Computed values

α-cristobalite SiO2(101) with 4.9 single silanols per nm², C atom (in C2H6O2Sb; bonded to 2 H, O and C) of the adsorbed product of the step O-Sb(OEt)2* + H2O → O-Sb(OH)(OEt)* + EtOH (earlier: Sb(OEt)3 binds at O-H and loses OEt as EtOH), coverage 0.61 per nm² by PBEsol ΔSCF on r2SCAN+rVV10 geometries (remark: its lab check passed, but had no case like this; the product may have lower forms; less sure, as electrons probably drifted into a level that the hole pulls down) => C 1s binding energy (referenced to the vacuum level of the adsorbate-free surface, calibrated to one measured line) 292.35 eV
clean (001)-oriented monoclinic HfO₂ surface, C atom (bonded to 3 H and Al, and to Hf of the surface) of intact adsorbed AlMe3, coverage 0.95 per nm² by HSE06 ΔSCF on r2SCAN+rVV10 geometries (remark: its lab check passed, but had no case like this; the surface is metastable, as it has a lower form; at best metastable, as a reacted form is lower) => C 1s binding energy (referenced to the vacuum level of the adsorbate-free surface, calibrated to one measured line) 289.24 eV